DFT results

N12 gives an ultrathin sheet of Ga₂Te₅ an electron affinity of 3.74 eV.